DFT results

HSE predicts that Al_Si–Zn_Si in silicon (charge 0, spin 1/2, about Cs symmetry, nucleus: Si with 3 Si at 2.34 to 2.37 Å and 1 Al at 2.41 Å, 4.52 Å from the atom with the most spin, mean of 2 alike) (remark: the cell is far too small for this state; the isotropic part lacks core polarization) has a principal ²⁹Si hyperfine value (smallest in size) of -0.52 MHz, a principal ²⁹Si hyperfine value (middle in size) of -0.54 MHz and a principal ²⁹Si hyperfine value (largest in size) of -11.0 MHz.